Computed values

crystal  space group  theory  remark  energy of mixing from Ge2Bi2Se5 and Ge2Sb2Se5 in the Cm structure [meV/atom]
Ge2BiSbSe5  Cm  HSE  doubtful: it includes the strain energy of another functional's geometry  -3.248